Simulation summary

Lu-substituted wurtzite AlN (8.33% cation-site substitution), (0001) film, in-plane biaxial strain -2%, a single quasi-random Al₄₄Lu₄N₄₈ configuration by DFT-LDA (remark: not checked against measurements) → cell length a 3.077 Å, cell parameter c 5.048 Å
low-density non-crystalline InGaZnO₄ (mass density 5.24 g/cm³), In atom (neighbours O at 2.05, 2.09, 2.13 and 2.29 Å; nearest metal Zn at 3.07 Å; 3.71 Å from the defect) with the most spin in its sphere at an O vacancy holding one H (charge 0; as H on metal; the missing O was bonded to 1 In, 1 Ga and 1 Zn; nearest metals Zn at 1.9 Å, In at 2.3 Å, Ga at 3.2 Å, In at 3.7 Å and In at 3.8 Å) by LAK on r²SCAN geometries (remark: not checked against measurements; a learned potential made the glass; it may ionize in a larger cell; the isotropic part lacks core polarization; this form is never the stable one in HSE06) → ¹¹⁵In Fermi contact hyperfine coupling 2990 MHz, smallest-magnitude eigenvalue of the In-115 hyperfine matrix 2957 MHz, middle eigenvalue of the In-115 hyperfine matrix (ordered by magnitude) 2962 MHz, A_max(¹¹⁵In) (hyperfine principal value of largest magnitude) 3052 MHz
clean W(110), reaction Hf(MeCp)2Me(OMe) → Hf(MeCp)2(OMe)* + Me* (Hf(MeCp)2Me(OMe) = methoxo(methyl)bis(methylcyclopentadienyl)hafnium) at a full inhibitor layer of 3-hexyne (bound by hexyne → C6H9* + ½ H2; 3.4 per nm²), 1.48 nm² supercell by r²SCAN+rVV10 → Bader partial charge on the reacting W atom in the transition-state structure 0.35 e, Bader partial charge on the reacting Hf atom in the transition-state structure 2.15 e, Bader partial charge on the reacting C atom in the transition-state structure -0.41 e
the reactant complex of the gas-phase abstraction Ru(C6H6)(chd) + Cl → Ru(cyclo[CH2CHCHCHCHCH])(C6H6) + HCl, doublet; chd: 1,3-cyclohexadiene by ωB97X-D3(BJ) → entropy minus the summed entropies of the isolated reactants, all at 1 bar and 298 K -99.5 J/(mol K), length of the additional Ru-Cl bond between the two reactants 2.31 Å, Mayer bond order (MBO) of the additional Ru–Cl bond linking the reactants 0.82, overall charge on the first reactant's atoms by Hirshfeld (stockholder) partitioning 0.38 e, summed atomic spin populations Σρ_spin of the reactant 1 fragment 0.93
clean RuAl(110), surface Ru atom (bonded to 6 Al and 4 Ru, and to I of the adsorbate; 0.1 Å above the adsorbate-free surface's top heavy atom; one of 5 alike) beside reacted SiI4 (split into ISi (on Ru) and 3 × I (on Ru)), surface coverage 1.00 nm⁻² by PBEsol ΔSCF on r²SCAN+rVV10 geometries (remark: its lab check passed, but had no case like this; other products may be lower) → Ru 3d5/2 core-level shift with respect to the substrate line 0.08 eV
amorphous HfO2 with 6.7 OH per nm², reaction O-H* + AlEt3 → O-AlEt2* + C2H6 (first ligand exchange), 1.19 nm² cell by transition-state theory on ωB97M-V//r²SCAN+rVV10 (remark: r2SCAN+rVV10 missed its lab check on barriers; one patch of a glass that a learned potential made) → log10 k (s⁻¹) for barrier crossing from the adsorbed state, 100 °C 4.2, log10 k (s⁻¹) for barrier crossing from the adsorbed state, 200 °C 5.9, log10 k (s⁻¹) for barrier crossing from the adsorbed state, 300 °C 6.9, log10 k (s⁻¹) for barrier crossing from the adsorbed state, 400 °C 7.7
gaseous Rh(hfac)(C2H4), name: (ethylene)(hexafluoroacetylacetonato)rhodium by r²SCAN-D4//ωB97X-D3(BJ) (remark: not checked against measurements) → vertical IE 7.91 eV, adiabatic ionization energy (AIE) 7.81 eV, electron affinity at the fixed neutral geometry 1.61 eV, adiabatic electron affinity Eea 1.99 eV, first VDE of the corresponding monoanion 2.42 eV
aqueous [CoCl(OH)(H2O)3], trigonal bipyramidal, quartet by B3LYP-D4/C-PCM with 12 explicit outer waters → mean distance from cobalt to the coordinated chlorine atoms 2.366 Å, mean cobalt–oxygen distance for coordinated OH⁻ 1.961 Å, d_avg(Co–OH₂) 2.159 Å, number of hydrogen bonds donated to outer-sphere water molecules 7, number of H-bonds accepted by the solute from the outer waters 6